Computed values

ωB97X-D3(BJ) predicts that the protolysis reaction InF3(g) + CH3C(O)OH(g) → In(CH3C(O)O)F2(g) + HF(g) has an internuclear separation of the reacting In–F bond in the first reactant of 1.92 angstrom, an In-F Mayer BO (reacting bond, reactant 1) of 0.91, an atomic charge of In in the first reactant from Hirshfeld population analysis of 0.99 e, a reacting H-O bond distance in reactant 2 of 0.97 angstrom and a H–O Mayer bond order in the second reactant (reacting bond) of 0.95.